formula  system  functional  remark  nuclear quadrupole coupling constant C_Q of ⁶⁷Zn [MHz]  EFG asymmetry parameter η
amorphous InGaZnO4 of low density (5.53 g/cm³)  Zn atom (bonded to 4 O; 3.54 Å from the defect) at interstitial H (charge -1; as a hydroxyl; nearest metals Zn at 2.3 Å, In at 2.5 Å, In at 2.6 Å, In at 3.0 Å and Ga at 3.5 Å)  r²SCAN  such values missed their lab check; a learned potential made the glass; metals trap two of the electrons, and in HSE06 such forms are almost never as stable as charge +1; includes a lasting rearrangement of the glass  20.4  0.50